amorphous InGaZnO4 of low density (5.53 g/cm³), O atom (bonded to 2 Ga and 1 Zn; 3.79 Å from the defect) at interstitial H (charge +1; as a hydroxyl; nearest metals Zn at 2.5 Å, Ga at 2.5 Å, Zn at 2.5 Å, Ga at 2.7 Å and Zn at 3.0 Å) by DFT (r2SCAN) (remark: such values missed their lab check; a learned potential made the glass) → C_Q(¹⁷O) 4.62 MHz, asymmetry parameter of the nuclear quadrupole interaction 0.35
ZrPt [Cmcm], r2SCAN structure, axes a < c < b by r2SCAN with spin–orbit coupling + Boltzmann transport with a constant mean free path (remark: the same calculation in r2SCAN missed its lab check; the lattice has imaginary phonons at 295 K in one or more functionals) → 1/(e·abs(mean R_H)) at 295 K 2.89 ×10²² cm⁻³, Hall-effect mobility at 295 K per nm of carrier mean free path 1.10 cm²/(V s)
Gd-doped rocksalt Al0.83Sc0.17N with 8.33% of the cation sites substituted, 0 GPa, Al36Sc8Gd4N48 quasirandom supercell, single configuration by DFT (LDA) (remark: not checked against measurements) → lattice parameter a 4.198 angstrom
an O vacancy holding two H in amorphous Ga-Zn oxide (Ga:Zn = 2:1), mean over sites by r2SCAN + transition-state theory (remark: a learned potential made the glass; not checked against measurements) → log10(k/s⁻¹) of the lowest-barrier metal-to-metal H hop at 100 °C, q = 0 2.1, log10(k/s⁻¹) of the lowest-barrier metal-to-metal H hop at 250 °C, q = 0 5.3, log10(k/s⁻¹) of the lowest-barrier metal-to-metal H hop at 400 °C, q = 0 7.1
gas-phase dissociative ionization e⁻ + RuCpH → RuH⁺ + Cp + 2 e⁻ by r2SCAN-D4//ωB97X-D3(BJ) (remark: not checked against measurements; a ground state's spin is unsure) → 0 K thermochemical threshold energy 11.99 eV
amorphous multicomponent oxide with In, Ga and Zn cations in a mole ratio of 10:1:1, O atom (bonded to 3 In and 1 Zn at 1.89 to 2.23 Å), sample 2, generated by quenching, no defect introduced by DFT (r2SCAN) (remark: such values missed their lab check; a learned potential made the glass) → C_Q(¹⁷O) 1.05 MHz, asymmetry parameter of the nuclear quadrupole interaction 0.74
Si(100)-(2×1) passivated with one H per dimer atom (two per dimer), etch step H(g) → H (on the site's own Si), with the surface's Ge-Si (the named bond) parted (the first reaction of H• near the Si-Ge back bond of (*Ge)(*Si)(*SiH)SiH; Ge in place of one of the site's Si neighbours), 1.18 nm² surface cell by r2SCAN+rVV10 (remark: not checked against measurements) → energy of reaction, separated reactants to product -1.13 eV
the reaction Ta(NH)Cl* → Ta(NH)* + Cl* on N-terminated ε-TaN(10-11) by optB88-vdW//rev-vdW-DF2 (remark: this method puts whole depositions too far uphill) → reaction energy relative to isolated adsorbed species, without coadsorbate interactions 0.22 eV
NiAl (110) surface, bare before adsorption, with 8.7 × 10¹⁴ S atoms/cm² adsorbed, 0.92 nm² surface cell by r2SCAN+rVV10 (remark: a rebuilt layer, which a real surface needn't reach) → mean Bader charge (added S bonded to 2 Al and 2 Ni) -1.17 e, mean S-Ni bond length (added S bonded to 2 Al and 2 Ni) 2.310 Å, mean S-Al bond length (added S bonded to 2 Al and 2 Ni) 2.370 Å
metathesis reaction MoOF4 + SiH(CH3)3 → MoH(O)F3 + SiF(CH3)3 in the gas phase by ωB97M-V//ωB97X-D3(BJ) (remark: not checked against measurements; part of the path wasn't followed, so the barrier may be higher) → 298 K activation enthalpy for the singlet channel measured from the separated-reactant asymptote 54.6 kJ/mol
MoSi2(s) growth from the gas-phase reactants Mo(C6H6)2 + 2 SiCl4 + 4 H2 with 2 C6H6 and 8 HCl as gaseous by-products by rev-vdW-DF2 (remark: this method missed its lab check, putting depositions too far uphill) → ΔE_elec of reaction 3.00 eV, ΔG at 200 °C with each gas at 1 bar 0.69 eV, ΔG at 300 °C with each gas at 1 bar 0.21 eV, ΔG at 400 °C with each gas at 1 bar -0.27 eV
V_O near the HfO2/Si(001) interface, 0.3 Å into the amorphous HfO2 from interface 1, the upper (001) face of Si against HfO2, total charge 0, reaction: among the atoms of the O vacancy + H2, a step that breaks Si-H, Si-H and O-Hf and forms Si-H and Si-H by r2SCAN+rVV10 (remark: one path at one site in one model; not checked against measurements) → reaction energy, ΔE 0.32 eV